Relaxed structures from a DFT study of Rh(C2H4) adsorbed on Al/Rh-terminated RhAl(110) precovered with 4.0 Al(CH3) per nm²

They can include metastable forms and reference structures, such as a clean host or a free molecule. Learned potentials proposed many of the starting structures, and made any amorphous part.

A slab (Al36C6H16Rh33), relaxed in rev-vdW-DF2 with the first 32 atoms held:
91
Lattice="10.3569 0 0 -3.4523 9.7646 0 0 0 25" pbc="T T F"
Rh 0.863 1.221 6
Al 3.452 1.221 6
Rh 6.042 1.221 6
Al 8.631 1.221 6
Al 0 3.662 6
Rh 2.589 3.662 6
Al 5.178 3.662 6
Rh 7.768 3.662 6
Rh -0.863 6.103 6
Al 1.726 6.103 6
Rh 4.315 6.103 6
Al 6.905 6.103 6
Al -1.726 8.544 6
Rh 0.863 8.544 6
Al 3.452 8.544 6
Rh 6.042 8.544 6
Al 0 0 8.114
Rh 2.589 0 8.114
Al 5.178 0 8.114
Rh 7.768 0 8.114
Rh -0.863 2.441 8.114
Al 1.726 2.441 8.114
Rh 4.315 2.441 8.114
Al 6.905 2.441 8.114
Al -1.726 4.882 8.114
Rh 0.863 4.882 8.114
Al 3.452 4.882 8.114
Rh 6.042 4.882 8.114
Rh -2.589 7.324 8.114
Al 0 7.324 8.114
Rh 2.589 7.324 8.114
Al 5.179 7.324 8.114
Rh 0.863 1.221 10.188
Rh 6.041 1.221 10.188
Al 5.168 3.635 10.239
Rh 2.567 3.678 10.217
Rh 7.773 3.659 10.191
Rh -0.863 6.103 10.216
Al 1.733 6.108 10.232
Rh 4.315 6.103 10.182
Al 6.898 6.099 10.232
Rh 0.858 8.547 10.191
Rh 6.063 8.529 10.216
Al 3.463 8.572 10.239
Al 3.464 1.223 10.26
Al 8.619 1.219 10.26
Al 0.001 3.656 10.257
Al -1.727 8.55 10.256
Rh 7.744 0.024 12.275
Rh 4.338 2.418 12.275
Rh -0.812 2.477 12.327
Rh 6.049 4.897 12.263
Rh 2.581 7.31 12.263
Rh -0.914 9.731 12.325
Al 10.297 0.056 12.407
Al 1.785 2.387 12.408
Al 8.624 4.842 12.353
Rh 0.93 4.88 12.387
Al 3.52 4.857 12.428
Rh 7.699 7.329 12.386
Al 0.005 7.365 12.352
Al 5.11 7.35 12.427
Al 6.927 2.462 12.504
Al 1.703 9.745 12.504
Al 0.042 3.661 14.405
Al 6.887 5.81 14.368
Rh -0.865 6.105 14.385
Al 1.74 6.404 14.369
Al -1.77 8.55 14.404
H 0.026 0.398 15.526
H 1.699 2.055 15.536
C 1.091 2.897 15.899
C -2.818 9.322 15.895
H 5.153 4.971 16.011
H 3.466 7.259 16.013
C 6.076 5.553 16.15
C 2.545 6.672 16.152
H 1.79 3.659 16.282
H 6.839 8.564 16.285
C -0.588 5.456 16.47
C -1.147 6.754 16.468
H 0.49 2.535 16.747
H -1.24 4.612 16.72
H 2.817 5.74 16.671
H 5.809 6.49 16.664
H -0.495 7.597 16.72
H -2.215 9.692 16.738
H 6.733 4.977 16.821
H 0.447 5.319 16.777
H -2.183 6.893 16.772
H 1.883 7.249 16.818

A slab (Al36C6H16Rh33), relaxed in rev-vdW-DF2 with the first 32 atoms held:
91
Lattice="10.3569 0 0 -3.4523 9.7646 0 0 0 25" pbc="T T F"
Rh 0.863 1.221 6
Al 3.452 1.221 6
Rh 6.042 1.221 6
Al 8.631 1.221 6
Al 0 3.662 6
Rh 2.589 3.662 6
Al 5.178 3.662 6
Rh 7.768 3.662 6
Rh -0.863 6.103 6
Al 1.726 6.103 6
Rh 4.315 6.103 6
Al 6.905 6.103 6
Al -1.726 8.544 6
Rh 0.863 8.544 6
Al 3.452 8.544 6
Rh 6.042 8.544 6
Al 0 0 8.114
Rh 2.589 0 8.114
Al 5.178 0 8.114
Rh 7.768 0 8.114
Rh -0.863 2.441 8.114
Al 1.726 2.441 8.114
Rh 4.315 2.441 8.114
Al 6.905 2.441 8.114
Al -1.726 4.882 8.114
Rh 0.863 4.882 8.114
Al 3.452 4.882 8.114
Rh 6.042 4.882 8.114
Rh -2.589 7.324 8.114
Al 0 7.324 8.114
Rh 2.589 7.324 8.114
Al 5.179 7.324 8.114
Rh 0.863 1.22 10.188
Rh 6.042 1.221 10.188
Al 5.168 3.635 10.239
Rh 2.567 3.678 10.217
Rh 7.773 3.659 10.191
Rh -0.863 6.103 10.216
Al 1.733 6.107 10.232
Rh 4.316 6.103 10.182
Al 6.898 6.098 10.232
Rh 0.858 8.547 10.191
Rh 6.064 8.528 10.217
Al 3.463 8.571 10.239
Al 3.464 1.223 10.26
Al 8.619 1.218 10.26
Al 0.001 3.656 10.256
Al -1.727 8.55 10.257
Rh 7.744 0.024 12.275
Rh 4.339 2.417 12.275
Rh -0.812 2.476 12.326
Rh 6.049 4.897 12.264
Rh 2.582 7.309 12.263
Rh -0.914 9.73 12.326
Al 10.297 0.055 12.408
Al 1.786 2.386 12.408
Al 8.625 4.841 12.353
Rh 0.931 4.878 12.387
Al 3.521 4.856 12.427
Al 5.111 7.35 12.428
Rh 7.7 7.327 12.387
Al 0.006 7.365 12.352
Al 6.928 2.461 12.504
Al 1.704 9.745 12.504
Al 0.043 3.657 14.404
Al 6.89 5.806 14.369
Rh -0.861 6.104 14.384
Al 1.743 6.397 14.368
Al -1.77 8.549 14.405
H 0.02 0.391 15.526
H 1.697 2.046 15.532
C 1.091 2.889 15.896
C -2.827 9.314 15.893
H 5.172 4.944 16.018
H 3.473 7.252 16.007
C 2.554 6.661 16.149
C 6.088 5.54 16.153
H 1.793 3.648 16.28
H 6.829 8.552 16.272
C -0.58 5.458 16.468
C -1.136 6.757 16.467
H 0.49 2.527 16.744
H -1.234 4.616 16.72
H 2.83 5.729 16.665
H 5.809 6.472 16.668
H -0.481 7.599 16.715
H -2.23 9.676 16.744
H 6.755 4.973 16.823
H 0.455 5.317 16.771
H -2.171 6.898 16.773
H 1.893 7.234 16.819
